Computed values

We ran r2SCAN on TaNbTiSi6 [P2] and found that its average distance from the Ti site to its 10 nearest neighbors is 2.680 Å.